DFT results

Within DFT (r2SCAN), NbVO4 [Pmc2_1] is found to have a formation energy of -2.72 eV/atom.
Within HSE12, the Sr2In2Al(001) surface [C2/m] (t_film = 10.5 Å) is found to have a work function of 2.96 eV.
A neutral zirconium-on-hafnium antisite defect (Zr_Hf) in ordered Hf0.75Zr0.25C [Pm-3m] (supercell size: 64 atoms) was studied in TM (remark: doubtful: the k-mesh, or the interpolation on it, may be too coarse), where its density of states within about 0.4 eV of the Fermi level equals 0.104 states/eV per atom.
Within PBE0+SOC, CuAgAu2Ga4O8 [C2/m] is found to have a volume of 11.8 Å³/atom.
BaLa8Ir4 [C2/m] was studied in MACE-MPA-0 (machine-learned potential), where its volume equals 35.8 Å³/atom.
A sheet of Ta2CrS6 [C2/m] (1 layer) was studied in r2SCAN+D3(BJ), where its density of states within about 0.2 eV of the Fermi level equals 0.270 states/eV per atom, its spin polarisation near the Fermi level equals -47.50 % and its largest spin moment on one atom equals 2.657 μB.
The (10-10) surface of V [Im-3m] (11.1 Å film) was studied in hybrid DFT (HSE06) (remark: doubtful: it includes the strain energy of another functional's geometry), where its surface energy equals 2.83 J/m2. As measured, V (bcc, Im-3m) has a mean surface energy of 2.5 J/m².
Within PBE0, AlSiCN [P3m1] is found to have a volume of 10.3 Å³/atom.